Simulation summary

silicon-I, Au–Sb defect pair (Au_{Si}–Sb_{Si}), charge +1, spin 1/2, about Cs symmetry, nucleus: Sb with 3 Si at 2.53 to 2.54 Å and 1 Au at 2.61 Å, part of the defect, 4.08 Å from the atom with the most spin by HSE06 (remark: the ground state is unsure; the isotropic part lacks core polarization) → antimony-121 hyperfine interaction tensor eigenvalue of least magnitude -25.3 MHz, antimony-121 hyperfine interaction tensor eigenvalue of second-largest magnitude -48.8 MHz, largest-magnitude principal component of A(¹²¹Sb) -51.7 MHz